Calculations on an As dangling bond backed by one As atom, one Ga atom and one In atom near the Al₂O₃ interface with the As-terminated (001) face of In₀.₅Ga₀.₅As (1.4 Å into the In0.5Ga0.5As from interface 2, the lower As-terminated (001) face of In0.5Ga0.5As against Al2O3, total charge 0, reaction: As• + NH3 → As-NH2 + H) with HSE06 (remark: one path at one site in one model; the bonds that change differ from those named; the released atom ends up bonded, not free; not checked against measurements) yield an EIS relative to neutral DB + NH₃(g) of -0.76 eV and an apparent activation energy relative to the separated neutral dangling bond and gas-phase NH₃ of 0.20 eV.
With HISS, we obtain for a silicon dangling bond with back bonds to two oxygen atoms and one silicon atom near the interface of SiO₂ with Si₀.₇₅Ge₀.₂₅(110) strained to match the silicon lattice (1.4 Å into the amorphous SiO2 from interface 1, total charge 0, reaction: Si• + NH3 → Si-NH2 + H) (remark: one path at one site in one model; the released atom ends up bonded, not free; an end point may not be fully relaxed; not checked against measurements) an EIS relative to neutral DB + NH₃(g) of 0.38 eV.
With r2SCAN+rVV10, we obtain for a near-interface Si dangling bond backed by three Si, HfO₂ on Si(001) (0.7 Å into the Si from interface 2, the lower (001) face of Si against HfO2, total charge 0, reaction: Si• + NH3 → Si-NH2 + H) (remark: one path at one site in one model; the released atom ends up bonded, not free; not checked against measurements) an EIS relative to neutral DB + NH₃(g) of -1.03 eV and a ΔEFS vs. DB⁰ + NH₃(g) of -1.09 eV.